According to MACE-MPA-0 (machine-learned potential), a Re substitutional on Ta (Re_Ta) in theta-TaN (1 in 18) has a substitution energy E_sub of 2.47 eV. According to PBEsol, a Ge substitutional on Ga (Ge_Ga) (site 2 of 2) in monoclinic Ga2S3 (Cc) (1 in 12) has a substitution energy E_sub of 1.88 eV. According to LDA, a Hf substitutional on Mo (Hf_Mo) (site 2 of 2) in β′-MoO3 (1 in 8) (remark: doubtful: it includes the strain energy of another functional's geometry) has a substitution energy E_sub of 0.13 eV. According to PBEsol, Zr substituting for La in LaAg4Zn (F-43m) (1 in 4) has a substitution energy E_sub of 1.48 eV. According to HSE06, a F substitutional on O (F_O) (site 5 of 8) in SnHf2GeO8 (Pm) (1 in 16) (remark: doubtful: it includes the strain energy of another functional's geometry) has a substitution energy E_sub of 0.97 eV. According to PET-OMat-S (machine-learned potential), a Nb substitutional on Zr (Nb_Zr) in AlTa2ZrC2 (P63/mmc) (1 in 8) has a substitution energy E_sub of 0.76 eV. According to PET-OMAD-S (machine-learned potential), a Li substitutional on Nb (Li_Nb) in Heusler AlRu2Nb (1 in 8) has a substitution energy E_sub of 1.66 eV. At the r2SCAN+SOC level, Sr substituting for Ag in L12 Pt3Ag (Pm-3m) (1 in 8) shows a substitution energy E_sub of -0.74 eV. At the LDA level, a Sb substitutional on Sn (Sb_Sn) in Sn2Zr3Sc (P-4m2) (1 in 8) (remark: doubtful: it includes the strain energy of another functional's geometry) shows a substitution energy E_sub of -0.62 eV. At the rVV10 level, an Y substitutional on In (Y_In) (site 2 of 2) in epsilon-InSe (1 in 16) shows a substitution energy E_sub of -1.45 eV. According to r2SCAN+SOC, an Au substitutional on Zn (Au_Zn) in Zn2La13 (P-1) (1 in 4) (remark: doubtful: it includes the strain energy of another functional's geometry) has a substitution energy E_sub of -1.09 eV. According to SOGGA, an In substitutional on Ti (In_Ti) in gamma-CuTi-type AgTi (1 in 16) (remark: doubtful: it includes the strain energy of another functional's geometry) has a substitution energy E_sub of 0.15 eV. At the PBEsol level, a N substitutional on O (N_O) (site 4 of 8) in TiHf3O8 (Pm) (1 in 32) shows a substitution energy E_sub of 4.89 eV. At the PBEsol level, an I substitutional on Te (I_Te) (site 1 of 2) in In2Li2STe3 (C2) (1 in 12) shows a substitution energy E_sub of 0.30 eV. According to PBEsol, Sb substituting for Te (4-fold site) in K2Te5 (C2/m) (1 in 20) has a substitution energy E_sub of 0.63 eV. At the PET-OMat-S (machine-learned potential) level, Ta substituting for Hf in Mg2Hf2Pt3 (R-3m) (1 in 8) shows a substitution energy E_sub of 1.46 eV. At the SevenNet-l3i5 (machine-learned potential) level, Zn substituting for Cu (4-fold site) in Ca2MgCu3As4 (P-4m2) (1 in 12) shows a substitution energy E_sub of -0.17 eV. According to MACE-MPA-0 (machine-learned potential), a Ca substitutional on Mg (Ca_Mg) in In3TiMg2S8 (R-3m) (1 in 4) has a substitution energy E_sub of -0.84 eV. According to r2SCAN, a Ta substitutional on Nb (Ta_Nb) (next to 12 Co and 4 Nb) in Co8Nb3Ti (P3m1) (1 in 9) (remark: doubtful) has a substitution energy E_sub of -0.08 eV. According to MACE-MPA-0 (machine-learned potential), a Cd substitutional on In (Cd_In) in InZn4Ba2Ge3 (P-4m2) (1 in 4) has a substitution energy E_sub of 0.21 eV. At the HSE06 level, a Ta substitutional on Ti (Ta_Ti) (site 2 of 2) in VTi3C3 (Cmcm) (1 in 12) shows a substitution energy E_sub of -0.05 eV. At the HSE06+D3(BJ) level, N substituting for S (site 1 of 3) in HfSnS3Se (P-1) (1 in 12) (remark: doubtful: it includes the strain energy of another functional's geometry) shows a substitution energy E_sub of 3.33 eV. At the r2SCAN level, a Ge substitutional on In (Ge_In) in Mn2InScO6 (R3) (1 in 4) shows a substitution energy E_sub of 0.78 eV. According to r2SCAN+SOC, a Pd substitutional on Ag (Pd_Ag) (14-fold site) in Sn2Ag6Sr (P4/mmm) (1 in 24) (remark: doubtful: it includes the strain energy of another functional's geometry) has a substitution energy E_sub of -0.42 eV. At the BLYP level, Se substituting for S (site 6 of 8) in CdZn7S8 (Pm) (1 in 16) (remark: doubtful: it includes the strain energy of another functional's geometry) shows a substitution energy E_sub of 0.27 eV. At the MACE-MPA-0 (machine-learned potential) level, a Zn substitutional on As (Zn_As) (site 1 of 3) in Cu3AuBa2As4 (C222) (1 in 12) shows a substitution energy E_sub of 0.42 eV. According to r2SCAN+D3(BJ), a Br substitutional on Si (Br_Si) in Ca3SiO (Imma) (1 in 6) (remark: doubtful: it includes the strain energy of another functional's geometry) has a substitution energy E_sub of 1.02 eV. At the LDA level, a Mn substitutional on Sn (Mn_Sn) in berndtite (SnS2) (P-3m1) (1 in 9) (remark: doubtful: it includes the strain energy of another functional's geometry) shows a substitution energy E_sub of 0.10 eV. At the PET-OMat-S (machine-learned potential) level, an As substitutional on Al (As_Al) in AlCuPt2 (P4/mmm) (1 in 8) shows a substitution energy E_sub of 2.53 eV. According to MACE-MPA-0 (machine-learned potential), an As substitutional on Sb (As_Sb) (11-fold site) in Li2Sb (P-62c) (1 in 12) has a substitution energy E_sub of -0.13 eV. At the r2SCAN level, a Cd substitutional on Ru (Cd_Ru) (site 1 of 3) in Ru7B3 (P63mc) (1 in 28) shows a substitution energy E_sub of 1.52 eV. At the LDA level, a Zr substitutional on Hf (Zr_Hf) in Al5NiHf (P4/mmm) (1 in 4) (remark: doubtful: it includes the strain energy of another functional's geometry) shows a substitution energy E_sub of -0.39 eV.